alpha-Al2O3 [R-3c], C on O's site next to Zr on Al's site, charge -1, C1 symmetry / PBEsol at r²SCAN's lattice / average distance between the defect C atom and 2 neighboring Al atoms: 1.871 Å